Computed values

## MgZnSe2 (space group P3m1), (11-20) surface, 10.4 Å film
r2SCAN results
nearest-neighbor distance averaged over all atoms: 2.450 Å
film thickness (nucleus to nucleus): 8.654 Å
shortest nearest-neighbor distance: 2.365 Å